First-principles data

crystal; symmetry; case; method; remark; result
RuNiSi4 (ruthenium nickel silicide); P4/mmm; (101) slab, 9.5-Å-thick slab; DFT-PBEsol; -; mean density of states in a window of roughly ±0.2 eV centred on EF 0.520 states/eV per atom
Sr2HfZrO6 (strontium hafnium zirconium oxide); I4/m; (100) slab, 8.6-Å-thick slab; optB88-vdW; -; ionisation energy 5.9 eV
Ni2InSn; Fm-3m; (110) surface, 9.0 Å film; WC; -; mean density of states in a window of roughly ±0.2 eV centred on EF 0.595 states/eV per atom
WMo2S6 (tungsten molybdenum sulfide); Cm; 2D sheet, 1L; DFT-PBE; -; electron affinity (EA) 4.1 eV
Ti-Mo compound TiMo7; Cmmm; Nb-on-Ti substitution, 1/4 substitution; DFT-PBEsol; -; ΔE_sub 0.3 eV
InN; F-43m; (110) surface, 7.1 Å film; PET-OMAD-S (machine-learned potential); -; specific surface energy 1.4 J/m²
SnGe4C; P3m1; -; optB88-vdW; -; mean density of states in a window of roughly ±0.2 eV centred on EF 0.165 states/eV per atom
Re3N (rhenium nitride); P-6m2; (11-20) slab, 7.0-Å-thick slab; DFT (LDA); -; work function φ 5.0 eV
A7 Sb; -; (0001) slab, 3.7-Å-thick slab; DFT-PBEsol; -; electron affinity (EA) 4.2 eV
HfTiGe2Te8; -; sheet; DFT (r2SCAN); -; computed band gap Eg 0.8 eV
LaLuZr2O7 (lanthanum lutetium zirconium oxide); Imma; -; DFT-PBEsol; doubtful; hole conductivity effective mass (directional harmonic mean) 1.367 m0
Mo2SSe2Te; P21/m; -; DFT (LDA); doubtful: it includes the strain energy of another functional's geometry; formation enthalpy -0.7 eV/atom
ordered Sn0.5Ge0.25Si0.25; R3m; -; DFT (r2SCAN); -; mean density of states in a window of roughly ±0.4 eV centred on EF 0.026 states/eV per atom
Si2CGe; R3m; (11-20) slab, 6.9-Å-thick slab; DFT (r2SCAN); -; DOS(EF) 0.237 states/eV per atom
In-Bi compound InBi; P4/nmm; -; DFT (LDA); doubtful; mean density of states in a window of roughly ±0.2 eV centred on EF 0.284 states/eV per atom
VPt3; Pm-3m; (111) surface, 13.6 Å film; DFT (r2SCAN); -; work function φ 5.2 eV
cubic BaZrO3; Pm-3m; Hf-on-Zr substitution, 1/7 substitution; DFT-PBE; -; "a-axis length 4.228 Å; average bond length at the dopant site (6 nearest neighbors) 2.105 Å; ΔV_atom/V_atom -0.223 %"
TiVO4 (titanium vanadium oxide); Cmmm; (010) slab, 6.6-Å-thick slab; SevenNet-l3i5 (machine-learned potential); -; specific surface energy 0.3 J/m²
Mg2ZnO3; Immm; neutral Zn vacancy, 30-atom cell, from the pure elements; PW91; doubtful: it includes the strain energy of another functional's geometry; ΔEf 5.4 eV
InGa2Al3N6; Cm; -; DFT-PBE; -; "a-axis length 11.86 Å; b-axis lattice constant 3.224 Å; unit-cell edge length c 7.695 Å"
Ta2NbGe6 (tantalum niobium germanide); C222; Ti-on-Ta substitution, 1/8 substitution; DFT-PBE; -; "a-axis length 5.002 Å; b-axis lattice constant 8.659 Å; unit-cell edge length c 6.811 Å; average bond length at the dopant site (10 nearest neighbors) 2.795 Å; ΔV_atom/V_atom -0.185 %"
ordered TiSi0.75Ge0.25; Fmmm; Ta-on-Ti substitution (site 2 of 2), 1/16 substitution; DFT-PBEsol; -; mean density of states in a window of roughly ±0.4 eV centred on EF 0.611 states/eV per atom
CaC2; I4/mmm; (001) surface, 9.5 Å film; DFT (r2SCAN); -; electron affinity (EA) 4.2 eV
InAlAsSb; R3m; (11-20) surface, 4.4 Å film; HSE03; -; electron affinity (EA) 3.5 eV